Computed values

formula, space group, theory, result
Na2SrCeTe4, P2/m, HSE06, theoretical bandgap energy 1.13 eV
Ca2MgNi3As4, P-4m2, r2SCAN, EFG tensor eigenvalue Vzz for Ca 0.82 ×10²¹ V/m²; EFG asymmetry parameter η at the Ca site 0.19; unsigned quadrupole coupling constant (QCC) of Ca 0.807 MHz; frequency of the uppermost Ca NQR line 0.172 MHz; EFG tensor eigenvalue Vzz for Mg -0.02 ×10²¹ V/m²
Sr3WO6, P2_1/c, r2SCAN shifted to the HSE06 gap, n(589 nm) at 12° from c 2.02; principal refractive index at 589 nm (23° from a) 2.04; refractive index along the b axis at 589 nm 2.04
Ag3AuZn3, Cmmm, r2SCAN, "ħω_p (intraband, unscreened) 6.42 eV; unscreened plasma energy (minimum over polarisation directions) 5.73 eV; lowest-energy plasmon 8.02 eV; −ε′/ε″ (633 nm) 1.7; αs (opaque sample) 17 %; visible light transmission (VLT) through a 10 nm film 26 %"
Mg2CdZn2S5, I-4m2, r2SCAN, dNN(Zn–S) 2.36 Å; dNN(Mg–S) 2.43 Å; dNN(Cd–S) 2.53 Å
C4H18N2O9P2Zn, P-1, r2SCAN+rVV10, number of electrons in occupied 2p states per N atom 3.6; occupied N 2p band center relative to the valence band maximum -6.75 eV; number of electrons in occupied 1s states per H atom 0.6; occupied H 1s band center relative to the valence band maximum -5.69 eV; number of electrons in occupied 3d states per Zn atom 9.9; occupied Zn 3d band center relative to the valence band maximum -3.63 eV
Na2SnGeBr6, R3, r2SCAN+rVV10, average Na Bader charge 0.87 e; average Sn Bader charge 1.18 e; average Ge Bader charge 1.01 e; average Br Bader charge -0.66 e
CsAgAl2Cl8, P-3, r2SCAN + spin-orbit coupling, VB spin splitting 0.00 meV; k-linear spin-splitting coefficient of the valence band 0.00 eV Å; conduction-band spin splitting Δc 0.00 meV; conduction-band spin-splitting constant α 0.00 eV Å
Y4Ir7Sn6, Im-3m, r2SCAN, reflectance at 450 nm 50 %; reflectance at 550 nm 54 %; reflectance at 633 nm 53 %; reflectance at 650 nm 52 %
Zr3Ni2Pd2Sb4, Pm, HSE06, theoretical bandgap energy 0.00 eV
CaAlCl5, C2/c, HSE06, theoretical bandgap energy 6.43 eV
BaMg3In9, C2/m, r2SCAN, maximum ρλ over the transport axes 16.6 ×10⁻¹⁶ Ω m²